First-principles data

| Crystal | Space group | System | Functional | Remark | Result |
|---|---|---|---|---|---|
| Ti2Fe7 | Fmmm | - | r²SCAN | doubtful | density of states within about 0.2 eV of the Fermi level 0.636 states/eV per atom; spin polarisation near the Fermi level -25.36 %; largest spin moment on one atom 2.485 μB |
| Fe5Ga | No. 123 | same cell size and shape as Fe5Si | MS1 | - | density of states within about 0.2 eV of the Fermi level 0.655 states/eV per atom; spin polarisation near the Fermi level -3.47 %; largest spin moment on one atom 2.455 μB |
| Ni4GeSi | No. 123 | - | GGA-PBEsol | - | density of states within about 0.2 eV of the Fermi level 0.361 states/eV per atom |
| BaSrRhPb | No. 160 | same cell size and shape as BaSrRhGe | r²SCAN | - | density of states within about 0.2 eV of the Fermi level 0.761 states/eV per atom; mean Fermi velocity 2.648 10⁵ m/s |
| PbZrPI | No. 160 | - | r²SCAN | - | density of states within about 0.2 eV of the Fermi level 0.610 states/eV per atom; mean Fermi velocity 2.437 10⁵ m/s |
| Co3Al2 | No. 123 | - | LDA | - | density of states within about 0.2 eV of the Fermi level 0.755 states/eV per atom; spin polarisation near the Fermi level -32.86 %; largest spin moment on one atom 1.727 μB |
| Sn2ZrSe4Te2 | No. 164 | - | HSE06+D3(BJ) | - | density of states within about 0.2 eV of the Fermi level 0.099 states/eV per atom |
| Sr3Al | No. 123 | - | GGA-PBEsol | - | density of states within about 0.2 eV of the Fermi level 1.010 states/eV per atom; mean Fermi velocity 2.964 10⁵ m/s; shear modulus (Hill average) 11.49 GPa; Young's modulus (Hill average) 28.54 GPa; elastic constant C11 34.42 GPa; elastic constant C12 8.88 GPa |
| SnVMoS6 | P3m1 | at 1 GPa | TASK | - | density of states within about 0.2 eV of the Fermi level 0.263 states/eV per atom; spin polarisation near the Fermi level 53.03 %; largest spin moment on one atom 1.470 μB |
| ZrAu4 | No. 87 | (001) plane strained biaxially by +2%, remaining dimensions unchanged | r²SCAN | - | density of states within about 0.2 eV of the Fermi level 0.353 states/eV per atom; energy relative to the unstrained cell 13.59 meV/atom; mean in-plane stress, positive in tension 5.690 GPa |
| PdNb2Se6 | No. 12 | (100) plane strained biaxially by +1.5%, remaining dimensions unchanged | OFR2 | - | density of states within about 0.2 eV of the Fermi level 0.571 states/eV per atom |
| Sr2WO4 | I4/mmm | +3% biaxial strain in the (100) plane, other dimensions held | vdW-DF3-opt2 | - | density of states within about 0.2 eV of the Fermi level 0.355 states/eV per atom; energy relative to the unstrained cell 22.77 meV/atom; mean in-plane stress, positive in tension 8.418 GPa |
| V6CuTeSe | No. 174 | same cell size and shape as Ti6CuTeSe | HSE | - | density of states within about 0.2 eV of the Fermi level 0.612 states/eV per atom |
| Co2Pt2Ni3 | No. 8 | - | GGA-PBEsol | - | density of states within about 0.2 eV of the Fermi level 1.088 states/eV per atom; spin polarisation near the Fermi level -67.18 %; largest spin moment on one atom 1.849 μB |
| TaSiGe | No. 151 | -1.6% uniaxial deformation along [0001] | r2SCAN+SOC | - | density of states within about 0.2 eV of the Fermi level 0.312 states/eV per atom; energy relative to the unstrained cell 5.377 meV/atom; uniaxial stress, positive in tension -7.394 GPa |
| Ti4NiAg | No. 123 | biaxially strained by +1% in the (110) plane | HSEsol | - | density of states within about 0.2 eV of the Fermi level 0.494 states/eV per atom; energy relative to the unstrained cell 1.694 meV/atom; mean in-plane stress, positive in tension 1.670 GPa |
| AlB2-type molybdenum diboride | - | - | LDA | - | density of states within about 0.2 eV of the Fermi level 0.471 states/eV per atom; mean Fermi velocity 6.688 10⁵ m/s |
| MnPd3Ag4 | No. 71 | - | GGA-PBEsol | - | density of states within about 0.2 eV of the Fermi level 0.345 states/eV per atom; spin polarisation near the Fermi level -26.94 %; largest spin moment on one atom 3.942 μB |
| KPtH3 | No. 194 | - | r²SCAN | doubtful | density of states within about 0.2 eV of the Fermi level 0.083 states/eV per atom |
| Cu3TeO3F3 | R3 | - | r²SCAN | - | density of states within about 0.2 eV of the Fermi level 0.474 states/eV per atom; spin polarisation near the Fermi level -99.76 %; largest spin moment on one atom 0.645 μB |
| Rh3Co4Ag | No. 25 | - | r²SCAN | - | density of states within about 0.2 eV of the Fermi level 0.824 states/eV per atom; spin polarisation near the Fermi level -48.15 %; largest spin moment on one atom 2.110 μB |
| NbMoS4 | No. 160 | under an applied pressure of 1.5 GPa | r2SCAN+D3(BJ) | doubtful: the average over energy may be far from the value at the Fermi level itself, and can even change the other way | density of states within about 0.2 eV of the Fermi level 0.429 states/eV per atom |
| NbPd2 | No. 71 | - | GGA-PBEsol | - | density of states within about 0.2 eV of the Fermi level 0.613 states/eV per atom; mean Fermi velocity 5.557 10⁵ m/s |
| NaCl-type yttrium monoselenide | - | - | HSE | - | density of states within about 0.2 eV of the Fermi level 0.434 states/eV per atom; mean Fermi velocity 9.819 10⁵ m/s |